Computed values

Formula, System, Method, Remark, Result
zinc-blende gallium arsenide, "point defect Fe_i, spin-polarized, total moment 4 μB at charge state +2 and 3 μB at charge state +1, not the lowest-energy structure but a metastable one at charge state +2", HSE06, -, mass-weighted lattice relaxation ΔQ between the +2 and +1 charge states 1.89 amu^½ Å; maximum atomic displacement between charge states +2 and +1 0.10 angstrom
interstitial O in amorphous In-Ga-Zn oxide (In:Ga:Zn = 3:1:1), "at a site where it rests at charge 0 as a peroxide ion, with O bonded to In at 2.23 Å, In at 2.26 Å, and O bonded to In at 2.08 Å, Ga at 2.14 Å", HSE06 (relaxed in HSE06), "a learned potential made the glass; not checked against measurements, and a related check on crystals missed; one site in one model; includes a lasting rearrangement of the glass", effective correlation energy U_eff -1.13 eV